* a (001) superlattice of perovskite SrTiO3 and CaTiO3, 3 and 1 cation planes in turn, stress-free, space group Pmc21, pseudocubic axes a ≤ b, single domain at 0 K and fixed strain: DFT-PBEsol (remark: the same calculation in r2SCAN+rVV10 missed its lab check; a very soft mode makes the permittivity uncertain normal to the layers; functionals disagree over twofold along one direction; the cell is polar, so this may be a frozen ferroelectric's response; omits the quantum motion that keeps real SrTiO3 non-polar) mean static relative permittivity 382, out-of-plane static dielectric constant 710, static dielectric constant along a 220, b-axis static dielectric constant 220, static k value in the c direction 710
* Nd/Al co-doped BaTiO₃ perovskite (2 Nd replacing Ba and 2 Al replacing Ti per 8 f.u.), one quasi-random cell, stress-free, space group Cm, pseudocubic axes a ≤ b ≤ c, single domain at 0 K and fixed strain: DFT (LDA) (remark: the same calculation in r2SCAN+rVV10 missed its lab check; a very soft mode makes the permittivity uncertain along one axis; the cell is polar, so this may be a frozen ferroelectric's response) mean static relative permittivity 224, static dielectric constant along a 510, b-axis static dielectric constant 81.0, static k value in the c direction 81.0
* Pca2₁ HfO₂ with Ba on 6.25% and Ta on 12.5% of the cation sites, cell and ions relaxed to zero stress, single Hf₂₆Ta₄Ba₂O₆₄ SQS cell: DFT-r2SCAN εr^S (static, mean) 25.2, εaa(0) at fixed strain, a being the long axis 22.3, εb at fixed strain (static) 28.0, static dielectric constant along the polar c axis at fixed strain 25.4
* monoclinic Hf₀.₅Zr₀.₅O₂, space group P21/c, doped with europium (12.5% of cation sites) and containing 3.12% compensating oxygen vacancies, cell and ions relaxed to zero stress, single Hf₁₄Zr₁₄Eu₄O₆₂ SQS cell: r2SCAN+rVV10 εr^S (static, mean) 18.5, minimum principal static dielectric constant (clamped, constant strain) 15.8, intermediate principal static dielectric constant at constant strain 19.1, highest principal component of the static clamped-strain permittivity 20.6
* Gd-doped rutile TiO₂ with 1 Gd replacing Ti and 1 interstitial H per 16 formula units, lowest-energy configuration found, relaxed to zero stress, space group P1, ideal rutile axes with a ≤ b, single domain at 0 K and constant strain: r2SCAN+rVV10 with PBEsol's Born charges and ε∞ (remark: this method missed its lab check; the rutile cell can't hold a distortion that may lower it; the cell is polar, so this may be a frozen ferroelectric's response; undoped rutile TiO2 comes out much too soft) mean static relative permittivity 173, static dielectric constant along a 137, b-axis static dielectric constant 165, static k value in the c direction 218
* (001) BaTiO₃/BaSnO₃ perovskite SL, 2 and 2 cation planes in turn, stress-free, space group Amm2, pseudocubic axes a ≤ b, single domain at 0 K and fixed strain: r2SCAN+rVV10 with PBEsol's Born charges and ε∞ (remark: this method missed its lab check) mean static relative permittivity 24.2, out-of-plane static dielectric constant 28.3, static dielectric constant along a 22.2, b-axis static dielectric constant 22.2, static k value in the c direction 28.3
* tetragonal P42/nmc HfO₂ with Mg substituting 6.25% of the cation sites and charge-compensating vacancies on 3.12% of the O sites, εxx = εyy = -2% referred to the polar phase's (111) plane, this phase's own lowest-energy orientation, one SQS realization, Hf₃₀Mg₂O₆₂: DFT-PBEsol (remark: the same calculation in r2SCAN+rVV10 missed its lab check; the tetragonal cell is distorted, and is tetragonal only on average) εr^S (static, mean) 40.7, strain-clamped static relative permittivity normal to the film, c axis at about 55° to the normal 50.8, minimum principal static dielectric constant (clamped, constant strain) 17.7, intermediate principal static dielectric constant at constant strain 40.5, highest principal component of the static clamped-strain permittivity 63.9
* Al+V co-substituted Hf₀.₅Zr₀.₅O₂ with the tetragonal P42/nmc structure (cation-site fractions: 9.38% Al, 9.38% V), cell and ions relaxed to zero stress, single Hf₁₃Zr₁₃Al₃V₃O₆₄ SQS cell: r2SCAN+rVV10 (remark: this method missed its lab check; the tetragonal cell is distorted, and is tetragonal only on average) εr^S (static, mean) 27.8, minimum principal static dielectric constant (clamped, constant strain) 18.4, intermediate principal static dielectric constant at constant strain 27.9, highest principal component of the static clamped-strain permittivity 37.2